When Te incorporated on the S sublattice (TeS) (next to 4 Cd) in BeCd4S5 (space group I-4) (1/15 substitution) is calculated with DFT-r2SCAN, the lattice constant a is 8.997 Å, the c lattice constant is 5.732 Å, the avg. dopant–NN distance (4 neighbors) is 2.763 Å and the per-atom volume change ΔV/V0 is 2.178 %. When AlB2-type TaB2 (space group P6/mmm) is calculated with MS2, the DOS near EF (about ±0.4 eV) is 0.310 states/eV per atom. We ran DFT (LDA) on TaNbAgF12 (space group P1) and found that its DOS near EF (about ±0.4 eV) is 0.224 states/eV per atom. We ran DFT-PBEsol on Sc3Fe2RuSi3 (space group Amm2) and found that its density is 5.520 g cm⁻³, its mean NN distance is 2.482 Å, its lattice constant a is 3.382 Å, its b is 11.45 Å, its c lattice constant is 6.714 Å and its average distance between Ru and its 4 nearest neighbours is 2.509 Å. We ran DFT (LDA) on Mg2ScCd (space group I4/mmm) (remark: doubtful: it includes the strain energy of another functional's geometry) and found that its ΔHf is -0.16 eV/atom. We ran DFT (LDA) on a (010)-oriented surface of Mg3Zn3S5Se (space group Cm) (t_film = 17.7 Å) and found that its E_vac − E_CBM is 3.86 eV. We ran PBEsol+DMFT on Ta3NbS8 (space group R-3m) and found that its largest local d moment surviving at long times in the paramagnet is 0.202 μ_B, its largest equal-time local magnetic moment of any d shell is 1.689 μ_B and its effective mass enhancement is 1.045. We ran DFT-HSE06 on the (0001) surface of Co3PtNi3 (space group P63/m) (10.2 Å film) and found that its DOS near EF (about ±0.2 eV) is 0.246 states/eV per atom, its spin polarization P close to the Fermi level is -7.99 % and its max. atomic spin moment ms is 2.313 μ_B.